First-principles data

Formula & System & Functional & Remark & Result \\
\hline
otherwise uncovered germanium (001) surface with 2×1 periodicity & reaction SnH3* → SnH2* + H* (decomposition of an adsorbed fragment; the group's H moves to a surface Ge atom that is bonded to its site, and its Sn atom bonds to a surface Ge atom that is bonded to its site) at neighbouring atoms of two dimers in one row (Ge-SnH3 and Ge-H), 2.56 nm² cell & RPBE//r2SCAN+rVV10 & not checked against measurements & ΔE$_{r}$ to the product at the lowest-energy site found -0.22 eV \\
elementary step *Al(CH$_{3}$)$_{3}$Cl + *MoCl$_{4}$ → *Al(CH$_{3}$)$_{2}$Cl + *Mo(CH$_{3}$)Cl$_{4}$ on the Mo(111) surface & - & RPBE//rev-vdW-DF2 & this method puts whole depositions too far uphill & Δ$_{r}$E for separately adsorbed species -1.36 eV \\
AlH$_{3}$(N(CH$_{3}$)$_{3}$)* → AlH$_{3}$* + N(CH$_{3}$)$_{3}$* on the Pt(111) surface & - & optB88-vdW//rev-vdW-DF2 & this method puts whole depositions too far uphill & Δ$_{r}$E for separately adsorbed species -2.75 eV \\
NHNH_ad → 2 NH_ad on Ir(100) & - & optB88-vdW//rev-vdW-DF2 & not checked against measurements & Δ$_{r}$E for separately adsorbed species -0.51 eV \\
the reaction CH3CH2I* → C2H5* + I* on Rh(111) precovered with 5.0 I per nm² & 1.01 nm² cell & RPBE//rev-vdW-DF2 & not checked against measurements & Δ$_{r}$E for separately adsorbed species 0.15 eV \\
reaction Al(CH$_{3}$)$_{2}$ClI* + ZrI$_{3}$* → Zr(CH$_{3}$)I$_{3}$* + Al(CH$_{3}$)ClI* on Al-terminated D023-ZrAl$_{3}$(110) & - & optB88-vdW//rev-vdW-DF2 & this method puts whole depositions too far uphill & Δ$_{r}$E for separately adsorbed species -0.60 eV \\
amorphous Si$_{52}$N$_{56}$H$_{16}$ (a model of Si-rich SiN:H at 13 at.% H concentration) & reaction Si-N + HBr → Si-Br + H-N of one molecule with one Si-N bond, at one 1.82 Å bond picked as typical, with the attacked Si bonded to 3 N and 1 Si, and the leaving N to 3 Si at angles of 104° and 113° to the bond & PBE0-D3(BJ) on r2SCAN+rVV10 geometries & the same calculation in r2SCAN+rVV10 missed its lab check on reaction energies; the glass is a bond-switching model; the molecule falls apart with no barrier; the attacked bond doesn't fully break & E(product) − E(empty glass) − E(free molecule) -0.32 eV \\
reaction HCl* → Cl* + H* on Si-terminated IrSi(011) (axes b < a < c) precovered with 8.9 Cl per nm² & 1.57 nm² cell & r2SCAN+rVV10//rev-vdW-DF2 & not checked against measurements & Δ$_{r}$E for separately adsorbed species -1.00 eV \\
reaction SiCl$_{3}$OCH(CH$_{2}$N(CH$_{3}$)$_{2}$)(CH$_{3}$)* → dmap* + SiCl$_{3}$* on Ni/Si-terminated NiSi(010) (axes b < a < c) & dmap: 1-dimethylamino-2-propoxide & RPBE//rev-vdW-DF2 & not checked against measurements; the surface itself rearranges; may include a sideways shift of the top layer, which this method favours & Δ$_{r}$E for separately adsorbed species -0.15 eV \\
Langmuir–Hinshelwood step H$_{2}$* + O* → OH* + H* on Si-terminated Mo$_{5}$Si$_{3}$(110) & - & optB88-vdW//rev-vdW-DF2 & not checked against measurements & Δ$_{r}$E for separately adsorbed species -0.24 eV \\
CF$_{2}$C(O)CC(CF)O* → CC(O)CC(CF$_{2}$)O* + F*, Al/Cu-terminated η2-CuAl(001), axes b < c < a & - & r2SCAN+rVV10//rev-vdW-DF2 & not checked against measurements & Δ$_{r}$E for separately adsorbed species -2.47 eV \\
SiCl$_{3}$F(a) → SiCl$_{3}$(a) + F(a) on CoSi$_{2}$(110)-Co/Si & - & optB88-vdW//rev-vdW-DF2 & not checked against measurements & Δ$_{r}$E for separately adsorbed species -0.54 eV \\